AgAlCr₄Se₈ [F-43m], 300 K / r2SCAN meta-GGA / median mean free path (MFP) of heat-conducting phonons 150 nm / median phonon group velocity (heat-carrying modes) 2.2 km/s / κ-weighted median phonon relaxation time 55 ps
Ca₃SnTe₄ [P4/mmm], hole transport / HSE06 with spin–orbit coupling / thermopower S with 1e+18 carriers/cm³ at room temperature 391 μV/K / thermopower S with 1e+19 carriers/cm³ at room temperature 195 μV/K / thermopower S with 1e+20 carriers/cm³ at room temperature 39 μV/K